{"compound": "B4RuW", "space_group": "P-6m2", "system": "(11-20)-oriented surface, 8.7-Å-thick slab", "method": "HSE06", "work function [eV]": 4.82}
{"compound": "PRu2SiSr", "space_group": "I4mm", "system": "(100)-oriented surface, 6.2-Å-thick slab", "method": "r²SCAN+D3(BJ)-ATM", "work function [eV]": 3.85}